* initially bare monoclinic HfO2(-111), after replacing 3.1 O per nm² by S, 1.31 nm² cell: rev-vdW-DF2//r²SCAN+rVV10 shift of the vacuum level from the unmodified surface (against the potential deep in the slab) 0.82 eV
* fcc Rh(111) / 1 atomic plane of bcc W(110) / fcc Rh(111) junction, layers named in order from the bottom, domain matching 6:5:6 in surface cells, strain within 2.6%, close-packed rows offset in azimuth by 19° then 19° relative to the preceding layer, one lead twinned relative to the other: RPBE (remark: the same calculation in r2SCAN missed its lab check; an idealized interface; a layer is distorted or partly rebuilt) work of adhesion (between the W and the upper Rh) 5.23 J/m²
* Si-terminated C54 TiSi2(111) slab with Mo substituted at one Si site 3.1 Å below the surface, unit cell with a < b < c: RPBE on rescaled rev-vdW-DF2 geometries (remark: the same calculation in rev-vdW-DF2 missed its lab check on pure metals; the clean surface is partly reconstructed) substitution energy (Mo taken from solid Mo, Si returned to solid Si) 1.05 eV, segregation energy (from the like site 4.4 Å deep, negative if this site is favored) -0.52 eV
* NH2/Al3Ti(110) adlayer system with Al termination, simulation cell of 1.4 nm² in the surface plane: rev-vdW-DF2 (remark: the surface itself rearranges; at best metastable in rev-vdW-DF2; may be far too high, as forms that rebuild the surface were set aside) work function (14.3 per nm²) 2.29 eV
* MgCl2(10-14), reaction Mg(en)* + 2 Cl* → Mg vacancy + MgCl2(en)(g) (en = ethylenediamine) at a top Mg atom (originally bonded to 5 Cl), 1.56 nm² cell: RPBE//r²SCAN+rVV10 (remark: not checked against measurements) desorption energy of the etch product 1.21 eV
* polar orthorhombic (Pca21) Hf0.25Zr0.75O2 with Ba on 6.25% of the cation sites and compensating vacancies on 3.12% of the O sites, zero external stress, one Zr23Hf7Ba2O62 SQS supercell, one domain, index 1 for the long axis and 3 for the polar axis, pointing along P relative to fluorite: LDA (remark: not checked against measurements) piezoelectric constant d33 -4.3 pm/V, piezoelectric constant d31 0.1 pm/V, piezoelectric constant d32 -5.0 pm/V, piezoelectric constant d15 -2.6 pm/V, piezoelectric constant d24 6.3 pm/V, piezoelectric constant d33,f of a clamped film (along c) -5.85 pm/V
* adsorbed CH3C5H4 layer on iridium (211), simulation cell of 1.09 nm² in the surface plane: RPBE//rev-vdW-DF2 (remark: not checked against measurements) mean formation energy per adsorbate (0.9 per nm², against CH4(g) and H2(g)) 5.60 eV, mean formation energy per adsorbate (1.8 per nm², against CH4(g) and H2(g)) 5.79 eV, mean formation energy per adsorbate (2.7 per nm², against CH4(g) and H2(g)) 6.23 eV
* slab model of the orthorhombic Pbcn ZrO2 (100) surface (free-standing, 8 cation layers), indexed with a = 5.0 Å, b = 5.6 Å, c = 5.2 Å, no adsorbates: HSE06 on r²SCAN+rVV10 geometries (remark: this method missed its lab check; the Pbcn crystal isn't quite a minimum; it may have no barrier to the lower form; only metastable; the k-mesh can miss a band edge) ionisation energy (from the bulk band edge, mean of both faces) 8.81 eV
* Si-terminated fluorite NiSi2(111) / about 10 Å of melt-quenched TaN / Si-terminated fluorite NiSi2(111) junction, mean of 3 small samples, listed from the bottom up, close-packed rows parallel, the two leads twinned: r²SCAN + Landauer transport (remark: this method missed its lab check on sharp joins of pure metals; a learned potential made the glass) specific resistance 9.70 fΩ m²
* BH(ads) → B(ads) + H(ads) on Mo(110) at 10.7 nm⁻² F precoverage, simulation cell of 1.12 nm² in the surface plane: harmonic transition-state theory on RPBE//rev-vdW-DF2 (remark: the layer rearranges into a higher form than its reference, and a lower one may exist; the layer has a lower arrangement that the search missed; the barrier may be too high, as the path starts above the reactants' lowest state) log10 of the forward rate constant in s⁻¹ (200 °C) 5.0, log10 of the forward rate constant in s⁻¹ (300 °C) 6.3, log10 of the forward rate constant in s⁻¹ (400 °C) 7.3
* Cu2O(100) with bridging OH at an areal density of 5.6/nm², standing in for copper's native oxide, (2,4-dimethylpentadienyl)(ethylcyclopentadienyl)ruthenium adsorbed, lateral cell area: 1.43 nm²: transition-state theory on optB88-vdW//r²SCAN+rVV10 (remark: not checked against measurements; crowded by its periodic images) Arrhenius activation energy of molecular desorption (250 °C) 1.08 eV, log10 of the rate constant of molecular desorption in s⁻¹ (150 °C) 5.0, log10 of the rate constant of molecular desorption in s⁻¹ (250 °C) 7.5, log10 of the rate constant of molecular desorption in s⁻¹ (350 °C) 9.1, log10 of the rate constant of molecular desorption in s⁻¹ (450 °C) 10.3
* amorphous SiO2 surface with an OH density of 4.1 nm⁻², reaction O-[C8H11O2Si]* + HfCl4 → O-HfCl3* + [C8H11O2Si]Cl at a full inhibitor layer of trimethoxy(phenyl)silane (bound by SiPh(OMe)3 + H* → SiC8H11O2* + CH4O; 2.1 per nm²), lateral cell area: 1.45 nm²: r²SCAN+rVV10 (remark: one patch of a glass that a learned potential made; the slab has a lower form) Bader charge of the reacting O atom at the transition state -1.57 e, Bader charge of the reacting Si atom at the transition state 3.14 e, Bader charge of the reacting Hf atom at the transition state 2.48 e, Bader charge of the reacting Cl atom at the transition state -0.73 e